First-principles data

transition-state theory on rev-vdW-DF2//r²SCAN+rVV10 run on a-MoO3 surface (4.1 OH nm⁻²) representing the native oxide of molybdenum, tetrakis(dimethylamido)hafnium adsorbed on a full inhibitor layer of ethanol (bound by EtOH + OH* → C2H5O* + H2O; 3.4 per nm²), 1.46 nm² cell (remark: not checked against measurements; one patch of a glass that a learned potential made; with estimated vibrations) finished: Arrhenius activation energy of molecular desorption (250 °C) = 1.19 eV, log10 of the rate constant of molecular desorption in s⁻¹ (150 °C) = 6.2, log10 of the rate constant of molecular desorption in s⁻¹ (250 °C) = 8.9, log10 of the rate constant of molecular desorption in s⁻¹ (350 °C) = 10.8
r²SCAN+rVV10 run on monoclinic (P21/c) Hf0.5Zr0.5O2 with Zn on 6.25% of the cation sites and compensating vacancies on 3.12% of the O sites, stress-free, one quasi-random Hf15Zr15Zn2O62 cell finished: monoclinic angle = 99.4 degrees, volume per cation site = 34.57 Å³
ωB97M-V with measured sublimation enthalpies and rev-vdW-DF2's formation energy of the solid run on MoSi2(s) formation via MoCl5(g) + 13/2 SiH2Cl2(g) → MoSi2(s) + 9/2 SiCl4(g) + 13/2 H2(g) (remark: this method missed its lab check) finished: reaction enthalpy at 298 K = -6.87 eV
ωB97X-D3(BJ) run on gaseous GaF(OH), name: fluoro(hydroxo)gallium finished: harmonic wavenumber (mode 1 of 6 in ascending order) = 182 cm-1, harmonic wavenumber (mode 2 of 6 in ascending order) = 329 cm-1, harmonic wavenumber (mode 3 of 6 in ascending order) = 645 cm-1, harmonic wavenumber (mode 4 of 6 in ascending order) = 679 cm-1, harmonic wavenumber (mode 5 of 6 in ascending order) = 807 cm-1, harmonic wavenumber (mode 6 of 6 in ascending order) = 3892 cm-1
r²SCAN+rVV10 run on isolated Mo adatom on 2 ML of pseudomorphic Mo on W(110) (remark: the added element's arrangement is assumed) finished: distance to the nearest Mo atom (at its lowest site) = 2.38 Å, height above the clean surface's outermost atom (at its lowest site) = 1.80 Å, Bader charge (at its lowest site) = -0.12 e, magnitude of its Hirshfeld spin moment (at its lowest site) = 0.00 μB
LAK on r²SCAN geometries run on amorphous In-Zn mixed oxide with a molar In-to-Zn ratio of 1:1, O atom (bonded to 3 In and 1 Zn; 2.51 Å from the defect) at interstitial H (charge -1; as a hydroxyl; nearest metals In at 2.6 Å, In at 2.6 Å, Zn at 2.7 Å, In at 2.7 Å and In at 2.9 Å) (remark: such values missed their lab check; a learned potential made the glass; it may ionize in a larger cell; metals trap two of the electrons, and in HSE06 such forms are almost never as stable as charge +1) finished: quadrupole coupling C_Q of ¹⁷O = 2.44 MHz
LAK on r²SCAN geometries run on In-Ga-Zn oxide (amorphous, 2:1:3 metal atomic ratio), Zn atom (bonded to 4 O; 3.66 Å from the defect) at an O vacancy holding two H (charge +2; as one H on metal and a hydroxyl; the missing O was bonded to 1 In and 3 Zn; nearest metals Zn at 1.7 Å, Zn at 2.2 Å, Zn at 2.2 Å, In at 2.5 Å and Zn at 3.0 Å) (remark: such values missed their lab check; a learned potential made the glass) finished: quadrupole coupling C_Q of ⁶⁷Zn = 29.9 MHz
optB88-vdW//r²SCAN+rVV10 run on non-crystalline Si3N4 with 4.3 surface NH2 and 4.3 surface NH per square nanometer, reaction PH2(tBu) → C4H10P* + H* (by P-H scission, with the H going to the surface's N, opening one of the surface's Si-N bonds; PH2(tBu) = (tert-butyl)phosphine), 1.16 nm² cell (remark: not checked against measurements; its edge-sharing tetrahedra may be unusually reactive; one patch of a glass that a learned potential made; the slab has a lower form) finished: reaction energy (from the separated reactants to the adsorbed products) = 0.16 eV
hybrid DFT (HSE06) run on 4H-CSi in P63mc, no. 186, pair made of an O interstitial defect and P substituting for Si, 4H polytype, charge 0, spin 1/2, on the hexagonal site of Si, about Cs symmetry, nucleus: P with 1 O at 1.59 Å and 3 C at 1.81 to 1.83 Å, part of the defect and with the most spin (remark: this charge is never the stable one; the isotropic part lacks core polarization) finished: isotropic ³¹P hyperfine coupling a = 472 MHz, axial ³¹P hyperfine coupling b (A∥ = a + 2b) = 90.7 MHz
r²SCAN+rVV10 run on monoclinic (P21/c) Hf0.5Zr0.5O2 with uncompensated vacancies on 3.12% of the O sites, clamped to the polar phase's (001) plane at +2% biaxial strain, in its own lowest orientation, one quasi-random Hf16Zr16O62 cell finished: density = 7.917 g/cm³, effective polar phonon frequency = 351 cm-1
LC-ωPBE-D3(BJ)/SMD//B3LYP-D4 run on oxidation of the Si–C bond in Si(OSiH3)3-CH3 (a cluster model of a low-k organosilicate dielectric) by aqueous H2SO5, 3 further explicit waters, etchant at 1 mol/L, its parts already together, multistep oxidation (remark: this method missed its lab check) finished: Gibbs energy barrier at 25 °C (largest rise from the reactants or any minimum reached first) = 191.6 kJ/mol, log10 of the Eyring rate per bond in s⁻¹ (25 °C, 1 mol/L of preassociated etchant) = -20.8
DFT-PBEsol run on TiO2 in the rutile structure with Dy on 1 of the Ti sites and F on 1 of the O sites in 8 formula units, lowest arrangement found, stress-free, space group Cm, the ideal rutile cell's axes a ≤ b (remark: the same calculation in r2SCAN+rVV10 missed its lab check; undoped rutile TiO2 comes out much too soft) finished: soft-mode frequency along a = 177 cm-1, soft-mode frequency along b = 177 cm-1, soft-mode frequency along c = 115 cm-1, soft-mode share of the ionic permittivity along a = 0.62, soft-mode share of the ionic permittivity along b = 0.62, soft-mode share of the ionic permittivity along c = 0.25
r²SCAN molecular dynamics run on monoclinic HfO2(-111) after fluorination to a coverage of 18.3 F/nm², one impact of a neutral 25 eV Ar atom, incident along the normal, on a line that passes 1.14 Å from F 1.0 Å above the top and 1.30 Å from Hf 0.5 Å below the top, slab at 0 K, depths below the host's highest atom, negative above it (remark: one trajectory, not a mean) finished: gain in potential energy (at 37.3 fs) = 12.70 eV, gain in potential energy (at 56.1 fs) = 13.11 eV, gain in potential energy (at 98.1 fs) = 13.64 eV, gain in potential energy (at 116.1 fs) = 11.52 eV, gain in potential energy (at 134.1 fs) = 11.21 eV, gain in potential energy (at 170.1 fs) = 9.59 eV
r²SCAN+rVV10 run on 25% Zr-substituted polar orthorhombic HfO2 (Pca21) with layer-by-layer dopant filling of adjacent cation planes normal to b, stress-free, Hf24Zr8O64 cell finished: effective coordination number of Zr = 6.8, mean bond length of Zr = 2.145 Å, effective coordination number of Hf = 6.8, mean bond length of Hf = 2.132 Å, effective coordination number of O = 3.4, mean bond length of O = 2.134 Å
r²SCAN+rVV10 run on ZrSiO4 in non-crystalline form, reaction Si-O + H2O → Si-OH + H-O of one molecule with one Si-O bond, at one 1.67 Å bond picked as typical, with the attacked Si bonded to 4 O, and the leaving O to 1 Si and 2 Zr at angles of 126° and 129° to the bond, at the transition state (remark: a learned potential made the glass; other bonds change too; the attacked bond doesn't fully break) finished: imaginary wavenumber with the rest of the glass held still = 1123 cm-1, distance from the attacked Si to the leaving O = 1.73 Å, distance from the attacked Si to the molecule's O = 2.00 Å, distance from the molecule's O to the transferred H = 1.27 Å, distance from the leaving O to the transferred H = 1.22 Å
CCSD(T)//ωB97X-D3(BJ) run on the gas-phase dissociative electron attachment e⁻ + RhMe(CO) → Rh(CO)⁻ + CH3 (remark: not checked against measurements; some of this molecule's thresholds have a large triples correction) finished: thermochemical threshold energy at 0 K = 0.94 eV
LAK run on GaLuPd in Pnma, no. 62, r2SCAN structure, axes b < a < c finished: product ρλ of resistivity and mean free path (constant mean free path, along a) = 11.1 ×10⁻¹⁶ Ω m², product ρλ of resistivity and mean free path (constant mean free path, along b) = 12.3 ×10⁻¹⁶ Ω m², product ρλ of resistivity and mean free path (constant mean free path, along c) = 22.7 ×10⁻¹⁶ Ω m², product ρλ of resistivity and mean free path (constant mean free path, from the conductivity's mean over directions) = 13.9 ×10⁻¹⁶ Ω m²
HSE06 on r²SCAN geometries run on amorphous Ga-Zn mixed oxide with a molar Ga-to-Zn ratio of 1:1, O atom (bonded to 2 Ga and 1 Zn; 1.88 Å from the defect) at an O vacancy holding two H (charge +2; as one H on metal and a hydroxyl; the missing O was bonded to 2 Ga and 1 Zn; nearest metals Ga at 1.7 Å, Ga at 2.1 Å, Zn at 2.2 Å, Zn at 3.3 Å and Zn at 3.5 Å) (remark: such values missed their lab check; a learned potential made the glass) finished: quadrupole coupling C_Q of ¹⁷O = 3.99 MHz
PBE0-D3(BJ)//ωB97X-D3(BJ) run on gaseous Si(GeH3)(OMe)3, name: (germyl)trimethoxysilane (remark: not checked against measurements) finished: vertical ionization energy = 9.37 eV, adiabatic ionization energy = 8.37 eV
r²SCAN ΔSCF on r²SCAN+rVV10 geometries run on (101)-oriented α-cristobalite SiO2 with a single-silanol surface concentration of 4.9 × 10¹⁴ cm⁻², O atom (in C2H7OSi; bonded to H and Si; accepting an H bond from O, donating an H bond to O) of the adsorbed product of the step O-SiMe2(NMe2)* + H2O → O-SiMe2(OH)* + HNMe2 (earlier: SiMe2(NMe2)2 binds at O-H and loses NMe2 as HNMe2), coverage 0.61 per nm² (remark: not checked against measurements; the product may have lower forms) finished: core-level O 1s binding-energy shift (relative to O bonded to 2 H in gaseous H2O) = -1.84 eV, initial-state part of the O 1s shift (relative to O bonded to 2 H in gaseous H2O) = 0.33 eV, final-state (screening) part of the O 1s shift (relative to O bonded to 2 H in gaseous H2O) = -2.17 eV
transition-state theory on ωB97M-V//r²SCAN+rVV10 run on a-Ta2O5 with a surface OH coverage of 4.7 per nm², ethanol adsorbed, 1.27 nm² cell, gas at 10 Pa (remark: not checked against measurements; one patch of a glass that a learned potential made; the slab has a lower form) finished: log10 of the equilibrium fractional coverage by the intact molecule, ignoring reactions (250 °C) = -1.7
DFT-PBEsol run on Al2Au in Fm-3m, no. 225, randomly distributed substitutional Au on Al sites, 5.8 per 100 lattice sites, or 9% of the Al sites finished: typical distance from Au to the nearest Au = 2.78 Å, typical distance from Au to the nearest Al = 2.57 Å, typical distance from Al to the nearest Al = 2.95 Å
r²SCAN on HSE06 geometries run on monoclinic ZrO2 in P21/c, F on O's site, charge 0, spin 1/2, on the O site with 3 Zr at a mean 2.09 Å, about C1 symmetry, nucleus: Zr with 7 O at 2.03 to 2.29 Å, 3.95 Å from the atom with the most spin finished: net spin on the atom (in its Voronoi cell) = 0.032 electrons
optB88-vdW//rev-vdW-DF2 run on cyclo-CH(CH3)CH2CH2CH2CH2 adsorbed on the Al/Sc-terminated Al3Sc(111) surface (remark: the same calculation in rev-vdW-DF2 missed its lab check) finished: adsorption energy (negative if bound) = -0.64 eV, formation energy (against CH4(g) and H2(g)) = 3.38 eV
PBEsol on r²SCAN geometries run on interstitial Mo atom in a-SiO2 with an OH:Si ratio of 1:6, charge +1, mean over cells (remark: not checked against measurements; the glass is a bond-switching model; a lower path may be missing; a saddle is unconfirmed) finished: barrier to migrate 10 Å from its lowest site = 3.11 eV
ωB97M-V//ωB97X-D3(BJ) run on ionizing collision of an electron with a free SeH(CF3) molecule producing Se(CF3) + H⁺ + 2e (remark: not checked against measurements) finished: thermochemical threshold energy at 0 K = 16.71 eV
DFT (r2SCAN) run on oxygen interstitial in low-density a-InGaZnO4 with a density of 4.75 g cm⁻³, charge -2, as an oxide ion, with O bonded to Ga at 1.75 Å, In at 2.00 Å (remark: a learned potential made the glass) finished: highest harmonic wavenumber of the defect's atoms, with the host held = 802 cm-1, Bader charge of that O = -1.27 e
PBEsol + Boltzmann transport with a constant mean free path run on Al2Y in Fd-3m, r2SCAN structure (remark: not checked against measurements) finished: transverse orbital magnetoresistance Δρ/ρ (averaged over three axes, with field times mean free path at 100 T nm) = 1.8 %, transverse orbital magnetoresistance Δρ/ρ (averaged over three axes, with field times mean free path at 1000 T nm) = 45 %, longitudinal orbital magnetoresistance Δρ/ρ (averaged over three axes, with field times mean free path at 100 T nm) = 1.2 %, longitudinal orbital magnetoresistance Δρ/ρ (averaged over three axes, with field times mean free path at 1000 T nm) = 23 %
DFT (LDA) run on polar orthorhombic (Pca21) Hf0.5Zr0.5O2 with Sn on 6.25% of the cation sites, stress-free, one quasi-random Hf15Zr15Sn2O64 cell (remark: not checked against measurements) finished: mean optical permittivity = 5.32
ωB97M-V/SMD//B3LYP-D4 run on Si-Si bond cleavage in SiH(SiH3)2-SiH3 (a cluster model of silicon) by H3PO4 in aqueous solution, 3 further explicit waters, etchant at 1 mol/L, direct path with no adduct (remark: this method missed its lab check; the change with temperature is unreliable) finished: Gibbs energy barrier at 80 °C (largest rise from the reactants or any minimum reached first) = 157.7 kJ/mol, log10 of the Eyring rate per bond in s⁻¹ (80 °C, 1 mol/L of etchant) = -10.5, Gibbs energy barrier at 160 °C (largest rise from the reactants or any minimum reached first) = 174.1 kJ/mol, log10 of the Eyring rate per bond in s⁻¹ (160 °C, 1 mol/L of etchant) = -8.0
PBEsol + non-self-consistent spin-orbit coupling on rescaled r²SCAN geometries run on Ir in Fm-3m, no. 225, substrate-free layer, 1.78 nm thick, parallel to the (111) plane, 8 atomic layers, 300 K, current along [10-1] (remark: not checked against measurements) finished: ballistic conductance per width (Fermi level shifted by -0.2 eV) = 39.1 G₀/nm, ballistic conductance per width (Fermi level shifted by -0.1 eV) = 39.2 G₀/nm, ballistic conductance per width (Fermi level shifted by +0.1 eV) = 36.1 G₀/nm, ballistic conductance per width (Fermi level shifted by +0.2 eV) = 36.1 G₀/nm
ωB97M-V//r²SCAN+rVV10 run on H2 adsorbed on bare α-Al2O3(0001), coverage 0.73 per nm², intact finished: adsorption energy (negative if bound) = -0.21 eV